Q: What does PET-OMat-S (machine-learned potential) give for orthorhombic Ni₆AlBi [Pmm2, #25]?
A: The volume is 13 Å³/atom.

In experiments on MnAu (body-centred tetragonal, c/a < 1, P4/mmm), the ordered moment is 4.2 μB (for Mn).
Task: estimate the r2SCAN result for B2 MnAu.
Answer: density of states within about 0.4 eV of the Fermi level 0.428 states/eV per atom and largest spin moment on one atom 4.179 μB

Task: estimate the LDA result for monoclinic ordered Sn₀.₅Ge₀.₅Se [Pm, #6].
Answer: lowest optical phonon at the zone centre (negative if imaginary) 55.27 cm⁻¹

Q: What does SevenNet-l3i5 (machine-learned potential) give for tetragonal Ta₂W₂TiC₅ [I4/mmm, #139]?
A: The volume is 11 Å³/atom.